First-principles data

Si(110) capped with one H on every top Si atom, compared with amorphous SiO<sub>2</sub> at 4.1 OH per nm², initial uptake of GeCl4 with no inhibitor, precursor partial pressure 10 Pa | transition-state theory on rev-vdW-DF2//r2SCAN+rVV10 (no better than guessing on published processes) (remark: this method missed its lab check on sticking probabilities; first steps on ideal surfaces, not a film's selectivity; one patch of a glass that a learned potential made; the limits are for a further step that takes 1 s or no time; the reference surface relaxed to a lower form; the slab has a lower form; this approach missed its lab check on selectivity; uptake on SiO2 may be too high) | lower bound on log10 of the H:Si(110)-to-SiO<sub>2</sub> uptake rate ratio (400 °C): -10.1 | lower bound on log10 of the H:Si(110)-to-SiO<sub>2</sub> uptake rate ratio (500 °C): -8.7 | lower bound on log10 of the H:Si(110)-to-SiO<sub>2</sub> uptake rate ratio (600 °C): -7.7 | upper limit of log10 of the uptake rate on H-terminated Si(110) over that on SiO<sub>2</sub> at 400 °C: -6.1 | upper limit of log10 of the uptake rate on H-terminated Si(110) over that on SiO<sub>2</sub> at 500 °C: -5.2 | upper limit of log10 of the uptake rate on H-terminated Si(110) over that on SiO<sub>2</sub> at 600 °C: -4.5